V_O with added S near the a-Al2O3/a-In3GaZn2O8 interface, at a depth of 0.4 Å in amorphous In3GaZn2O8 from interface 1 by DFT (r2SCAN) (remark: one site in one model; the glass itself may hold the carrier; the passivant doesn't stay bonded at the defect; includes a wider rearrangement of the stack; an unsure charge correction; its depth differs with its charge; the same calculation in HSE06 missed its lab check) -> +6/0 CTL referenced to the VBM of amorphous In3GaZn2O8 1.03 eV
C_O defect near the interface between amorphous HfO2 and the amorphous In3GaZn2O8 beneath it, at a depth of 2.5 Å in amorphous In3GaZn2O8 from interface 1 by HISS (remark: one site in one model; a metastable level in HSE06; the glass itself may hold the carrier; the same calculation in HSE06 missed its lab check) -> -1/-2 CTL referenced to the VBM of amorphous In3GaZn2O8 2.87 eV